Simulation summary

[r²SCAN+rVV10] barium cerium nitride (Ba2CeN2) (P4/nmm, #129): net spin moment = 0.00 Bohr magnetons per atom
[r²SCAN+rVV10] praseodymium rhodium telluride (Pr3RhTe4) (P3_2, #145), (01-11) surface plane (remark: may be polar): surface energy = 0.91 J/m²
[DFT-r2SCAN] Sr3(AsO4)2 (R-3m): mass density = 4.96 g cm⁻³, E_hull (compound itself excluded from the hull) = -162 meV per atom, cohesive energy per atom = 5.12 eV per atom
[DFT-r2SCAN] Ba3GeO4 (R3m, #160): shear modulus μ = 29 GPa, Young's modulus = 76 GPa
[DFT-r2SCAN] Rb2Nb6P3S6 (P-62m): formation energy per atom = -1.30 eV per atom
[DFT-r2SCAN] Pt4Si7 (P-43m): mass density = 8.78 g cm⁻³, cohesive energy per atom = 5.47 eV per atom, DOS(E_F) = 0.272 per eV per atom
[DFT-HSE06] MoTeO6 (R-3): calculated smallest valence-to-conduction band separation at the same k-point = 3.39 eV
[DFT-r2SCAN] (001) W10Ge10Si9 surface (Amm2, #38): surface energy = 1.42 J/m²